WS3 (Pm-3m, No. 221), under biaxial strain of +2.4% in the (111) plane by r2SCAN → mean in-plane stress, positive in tension 2.879 GPa
RbCuAlN2 (P-4m2, No. 115), under biaxial strain of -0.5% in the (001) plane by PBE (remark: doubtful) → mean in-plane stress, positive in tension -0.855 GPa
Sr2HfTiO6 (I4/m, No. 87), under biaxial strain of +3.6% in the (001) plane by PBEsol → mean in-plane stress, positive in tension 10.25 GPa
ScRuGe (P-62m, No. 189), under biaxial strain of -2.4% in the (0001) plane by LAK → mean in-plane stress, positive in tension -6.892 GPa
PdS2 (Pbca, No. 61), under biaxial strain of +1% in the (001) plane by PBE+D3(BJ) → mean in-plane stress, positive in tension 1.183 GPa
KNa3Ga6 (I4mm), +3% biaxial strain in the (001) plane by LDA → mean in-plane stress, positive in tension 2.688 GPa
hcp Cu, under biaxial strain of +2% in the (11-20) plane by PBEsol (remark: doubtful) → mean in-plane stress, positive in tension 5.333 GPa
CsSnBrI2 perovskite (P4/mmm, No. 123), under biaxial strain of -1.5% in the (001) plane by r2SCAN → mean in-plane stress, positive in tension -0.765 GPa
HfTa2Nb2N5 (I4mm, No. 107), biaxially strained by +1.6% in the (001) plane, cell otherwise fixed by PBEsol → mean in-plane stress, positive in tension 12.81 GPa
scheelite HfGeO4, under biaxial strain of -1.5% in the (001) plane by PBEsol → mean in-plane stress, positive in tension -7.795 GPa
InAl3O6 (R3, No. 146), biaxially strained by +2.4% in the (0001) plane, cell otherwise fixed by PBEsol → mean in-plane stress, positive in tension 12.28 GPa
Ge3Si3N8 (Imm2, No. 44), biaxially strained by -2.25% in the (001) plane, cell otherwise fixed by PBEsol → mean in-plane stress, positive in tension -16.22 GPa
AgCuS (Cmcm), -3.6% biaxial strain in the (010) plane, other dimensions held by PBE → mean in-plane stress, positive in tension -4.336 GPa
InCuGa2O4 (P-6m2), +1.6% biaxial strain in the (10-10) plane by PBE+U (remark: doubtful) → mean in-plane stress, positive in tension 4.585 GPa
In5Ga3O12 (P1, No. 1), biaxially strained by +2% in the (001) plane, cell otherwise fixed by PBE → mean in-plane stress, positive in tension 6.527 GPa
ilmenite CdSnO3 (R-3), +4.5% biaxial strain in the (11-20) plane by PBEsol → mean in-plane stress, positive in tension 7.822 GPa
BiSbTe2 (P3m1, No. 156), under biaxial strain of -3.6% in the (0001) plane by PBE+D3(BJ) → mean in-plane stress, positive in tension -2.660 GPa
Hf3NbO8 (P-4m2, No. 115), under biaxial strain of -1% in the (001) plane by PBE → mean in-plane stress, positive in tension -5.727 GPa
Ag3Cu2In (P-6m2), +3% biaxial strain in the (0001) plane, other dimensions held by PBE → mean in-plane stress, positive in tension 4.654 GPa
In3GaAl2Sb6 (P-4m2, No. 115), under biaxial strain of +2% in the (001) plane by r2SCAN → mean in-plane stress, positive in tension 1.401 GPa
B20 CoSi (P2_13, No. 198), under biaxial strain of -3% in the (001) plane by WC (remark: doubtful) → mean in-plane stress, positive in tension -14.38 GPa
RhNiCu (I4mm, No. 107), under biaxial strain of -1% in the (001) plane by PBE (remark: doubtful) → mean in-plane stress, positive in tension -1.298 GPa
rhombohedral RbGeI3, biaxially strained by +3% in the (10-10) plane, cell otherwise fixed by rSCAN → mean in-plane stress, positive in tension 0.385 GPa
Sr2RuNbO6 (P4/mmm), -3% biaxial strain in the (001) plane by PBE → mean in-plane stress, positive in tension -13.69 GPa
tetragonal HfO2, under biaxial strain of -1.2% in the (001) plane by PBEsol → mean in-plane stress, positive in tension -7.613 GPa
Zr4CAs4 (I4/mmm, No. 139), under biaxial strain of -1.2% in the (001) plane by PBEsol → mean in-plane stress, positive in tension -1.127 GPa
Ge7Si3 (R3m, No. 160), biaxially strained by +3% in the (0001) plane, cell otherwise fixed by PBEsol → mean in-plane stress, positive in tension 4.942 GPa
Ba2TiSnO6 (Pmm2, No. 25), biaxially strained by +2.4% in the (100) plane, cell otherwise fixed by PBE → mean in-plane stress, positive in tension 5.983 GPa
hcp Cd, under biaxial strain of -4.5% in the (0001) plane by r2SCAN → mean in-plane stress, positive in tension -9.152 GPa
wurtzite MgTe, under biaxial strain of -2.4% in the (0001) plane by LDA → mean in-plane stress, positive in tension -1.578 GPa
AuAg3In (R3m, No. 160), under biaxial strain of -1.5% in the (0001) plane by r2SCAN → mean in-plane stress, positive in tension -1.638 GPa
Ge3Si (Cm, No. 8), biaxially strained by +3% in the (001) plane, cell otherwise fixed by PBEsol → mean in-plane stress, positive in tension 4.725 GPa